Rb2PtCl4 (P4/mmm) / DFT (PBEsol) (remark: without LO-TO splitting) / maximum zone-center phonon frequency (no LO-TO splitting): 332 cm^-1
H₂Hg₂SiO₅ (Imm2, orthorhombic) / HSE06@PBE / calculated band gap E_g: 2.38 eV